DFT results

DD-r²SCANH predicts that sodium tricyanomethanide (space group R$\bar{3}$c, no. 167) has a calculated band gap of 6.73 eV.
r2SCAN meta-GGA gives BiCdSrH (space group P$\bar{3}$m1, no. 164) a magnetic moment of 0.00 μB per atom.